Calculated properties

## Mg₂GeO₄ in Fddd
r²SCAN + spin-orbit coupling results
spin splitting ΔEVB: 0.00 meV
VB spin-splitting coefficient α: 0.00 eV Å
SOC-induced conduction-band spin splitting: 0.00 meV
conduction-band spin-splitting coefficient α: 0.00 eV Å

## K₃Na₃HgF₈ in R-3m
r²SCAN + spin-orbit coupling results
spin splitting ΔEVB: 0.00 meV
VB spin-splitting coefficient α: 0.00 eV Å
SOC-induced conduction-band spin splitting: 0.00 meV
conduction-band spin-splitting coefficient α: 0.00 eV Å